First-principles data

We ran N12 on beta-Ta2N(11-20) (10.5 Å thick) (remark: doubtful: it includes the strain energy of another functional's geometry) and found that its surface formation energy is 3.53 J/m2.

We ran DFT-PBEsol on VCo3Ga2(101) (P4/mmm) (10.4 Å thick) and found that its surface formation energy is 2.50 J/m2.

When InGa2Al3Sb2P4 (P1) is calculated with DFT-PBEsol, the directionally averaged hole effective mass (harmonic mean) is 0.287 m₀ and the ΔE_mix vs. R3 InGa2Al3Sb6 and R3 InGa2Al3P6 is 36.42 meV atom⁻¹.

We ran DFT-r2SCAN on Bi2O3 (Pbcn) and found that its formation enthalpy is -1.28 eV per atom. Experiment gives Bi2O3 (P21/c) a formation enthalpy of -577 kJ/mol (298 K).